First-principles data

1. Ge₆SeTe₅ (Cm), V_Te⁰ defect (site 1 of 5), 36-atom cell, chemical potentials of the pure elements: DFT (PBEsol) defect formation energy 2.31 eV
2. skutterudite Os₄EuSb₁₂, V_Sb⁰ defect, 34-atom cell, chemical potentials of the pure elements: MACE-MPA-0 (machine-learned potential) defect formation energy 2.51 eV
3. B2 AuMg (Pm3̄m), Au_Mg⁰ defect, Mg-rich case, periodic cell with 32 atoms: DFT (PBEsol) defect formation energy 2.15 eV
4. W₂NbTaS₈ (Imm2), V_W⁰ defect, 24-atom cell, chemical potentials of the pure elements: PET-OMat-S (machine-learned potential) (remark: doubtful: it includes the strain energy of another functional's geometry) defect formation energy 6.19 eV
5. Al₅N₂P₂As (R3m), V_N⁰ defect (site 1 of 2), 30-atom cell, chemical potentials of the pure elements: PET-OMat-S (machine-learned potential) defect formation energy 3.16 eV
6. Cd₄S₃Se (P3m1), V_S⁰ defect (site 1 of 3), 32-atom cell, chemical potentials of the pure elements: DFT (PBE) defect formation energy 2.69 eV
7. Ga₃InSb₃As (Amm2), Cuᵢ⁰ defect, 32-atom cell, chemical potentials of the pure elements: DFT (r2SCAN) defect formation energy 1.39 eV
8. β-Si₃N₄, V_N⁰ defect (site 1 of 2), Si-rich case, periodic cell with 42 atoms: MACE-MPA-0 (machine-learned potential) defect formation energy 2.50 eV
9. Rb2PtI6 (Fm-3m), neutral O interstitial, 36-atom cell, from the pure elements: SevenNet-l3i5 (machine-learned potential) defect formation energy 1.94 eV
10. MoSSe (P3m1), neutral Se vacancy (site 4 of 4), 36-atom cell, from the pure elements: PBE+D3(BJ) defect formation energy 2.83 eV
11. ZrHfO₄ (Pc), V_O⁰ defect (site 2 of 4), 24-atom cell, chemical potentials of the pure elements: MACE-MPA-0 (machine-learned potential) defect formation energy 6.31 eV
12. Al₂InScN₄ (P2/m), Sc_Al⁰ defect (site 1 of 2), 32-atom cell, chemical potentials of the pure elements: PET-OMAD-S (machine-learned potential) defect formation energy -1.23 eV
13. ZnCdTe₂ (P3m1), V_Te⁰ defect (next to 1 Cd and 3 Zn), 36-atom cell, chemical potentials of the pure elements: PET-MAD-S 1.6+D3(BJ) (machine-learned potential) defect formation energy 3.46 eV
14. Sn₂S₃Se (Ima2), Seᵢ⁰ defect, 24-atom cell, chemical potentials of the pure elements: DFT (PBE) defect formation energy 1.34 eV
15. NbVS₄ (P6̄m2), Vac_S⁰ defect (next to 3 V), 24-atom cell, chemical potentials of the pure elements: PBE+D3(BJ) defect formation energy 1.94 eV
16. Zn₂HgCdS₄ (P3m1), V_Zn⁰ defect (site 1 of 2), +2.4% biaxial (0001) strain, 32-atom supercell, elemental reference states: DFT (PBEsol) defect formation energy 3.69 eV
17. cubic Laves phase Mo₂Zr, Mo_Zr⁰ defect, Zr-rich case, periodic cell with 24 atoms: DFT (r2SCAN) defect formation energy 1.92 eV
18. Ga₃AsSb₂ (P3m1), Sbᵢ⁰ defect, 24-atom cell, chemical potentials of the pure elements: DFT (PBE) defect formation energy 2.88 eV
19. NbHfS₄ (P3̄m1), Hf_Nb⁰ defect, 24-atom cell, chemical potentials of the pure elements: r2SCAN+D3(BJ) defect formation energy -1.86 eV
20. InAl3N4 (Cm), neutral Al vacancy (site 1 of 3), 32-atom cell, from the pure elements: PET-OMat-S+D3(BJ) (machine-learned potential) defect formation energy 8.86 eV
21. NaNO2 (Imm2), neutral Na vacancy, 32-atom cell, from the pure elements: DFT (r2SCAN) defect formation energy 4.56 eV
22. RhCuAl2 (Pmm2), neutral Rh vacancy (site 3 of 3), 24-atom cell, from the pure elements: DFT (PBE) (remark: doubtful: it includes the strain energy of another functional's geometry) defect formation energy 1.64 eV
23. NiSi3P4 (I-42m), neutral Li interstitial, 32-atom cell, from the pure elements: PET-OMat-S (machine-learned potential) defect formation energy 0.34 eV
24. BaSb2O6 (P-31m), neutral H interstitial, 27-atom cell, from the pure elements: MACE-MPA-0+D3(BJ) (machine-learned potential) defect formation energy -0.14 eV
25. orthorhombic MgSiN₂, V_Mg⁰ defect, 32-atom cell, chemical potentials of the pure elements: PET-OMat-S (machine-learned potential) defect formation energy 5.93 eV
26. GeSi₃C₃Sn (Cm), Si_Ge⁰ defect, 32-atom cell, chemical potentials of the pure elements: PET-OMat-S (machine-learned potential) defect formation energy -0.20 eV
27. InAl6P7 (Cm), neutral In-on-Al antisite (site 4 of 6), 42-atom cell, from the pure elements: DFT (PBE) (remark: doubtful: it includes the strain energy of another functional's geometry) defect formation energy 0.98 eV
28. SnPbO₃ (Cmcm), V_Sn⁰ defect, 30-atom cell, chemical potentials of the pure elements: r2SCAN+D3(BJ) defect formation energy 8.06 eV
29. Ti₆Hf₂CN₇ (I4/mmm), V_Hf⁰ defect, 32-atom cell, chemical potentials of the pure elements: DFT (PBEsol) (remark: doubtful) defect formation energy 4.93 eV
30. Sr2LaRuO6 (R-3), neutral O vacancy, 30-atom cell, from the pure elements: DFT (PBE) (remark: not the ground state; doubtful: it includes the strain energy of another functional's geometry) defect formation energy 3.07 eV
31. AlP (Pa-3), neutral P vacancy, 32-atom cell, Al-rich: DFT (r2SCAN) defect formation energy 2.55 eV
32. FeCo2Ni (I-4m2), neutral Co vacancy (site 1 of 2), 32-atom cell, from the pure elements: PET-OMat-S (machine-learned potential) defect formation energy 1.82 eV